Simulation summary

Calculations on the reaction C2H6* → 2 CH3* on Mo(111) with RPBE//rev-vdW-DF2 (remark: not checked against measurements) yield an energy of reaction with all species adsorbed separately of 0.02 eV. Calculations on the reaction CH* → C* + H* on Si-terminated tetragonal MoSi2(112) with r²SCAN+rVV10//rev-vdW-DF2 (remark: not checked against measurements; the surface itself rearranges) yield an energy of reaction with all species adsorbed separately of 1.02 eV.